{"compound": "ordered ZrTa0.5Nb0.5O4F", "space_group": "P2", "method": "TM", "enthalpy of mixing ΔH_mix from the P2221 end members ZrNbO4F and ZrTaO4F [meV per atom]": 0.309}